Computed values

Al2InSb3 (Imm2), +1.5% shear strain between [010] and [100] / GGA-PBEsol / hole eff. mass (directional harmonic avg.): 0.123 m_0 / E_strained − E_unstrained: 0.387 meV atom⁻¹ / shearing stress: 0.267 GPa
C7H8N2O2 (Cc) / rVV10 / hole eff. mass (directional harmonic avg.): 2.201 m_0